Task: estimate the PBEsol result for CaLaAu₂Pb₂ (P-3m1).
Answer: E_form -0.6 eV per atom

Q: What does LDA give for V4Pd5Pt3 (C2) (+1.5% biaxial strain in the (001) plane)?
A: The N(E) within ~0.4 eV of EF is 0.835 states/eV per atom.